CaCo2In5 in Immm, no. 71 | r²SCAN | highest spin moment in any atom-centred sphere 1.51 μB
Ca2CoRuO6 in P-1, no. 2 | r2SCAN+U | highest spin moment in any atom-centred sphere 2.93 μB
B35 CoSn | r²SCAN | highest spin moment in any atom-centred sphere 1.11 μB
strontium chromite in I4/mcm, no. 140 | r2SCAN+U | highest spin moment in any atom-centred sphere 1.62 μB [measured: SrCrO3 (tetragonal perovskite, P4/mmm): ordered moment = 0.8 μB (for Cr, minority tetragonal phase)]
URuSi in Pnma, no. 62 | r²SCAN | highest spin moment in any atom-centred sphere 2.03 μB | ΔE (lowest non-altermagnetic order minus lowest altermagnetic order) -8.0 meV per magnetic atom
Sc6FeIr5 in Immm, no. 71 | r²SCAN | highest spin moment in any atom-centred sphere 2.41 μB
LiFe2Br8 in P-1, no. 2 | r2SCAN+U+rVV10 | highest spin moment in any atom-centred sphere 3.83 μB
Na3Pa2NpN6 in C2/m, no. 12 | r²SCAN | highest spin moment in any atom-centred sphere 1.91 μB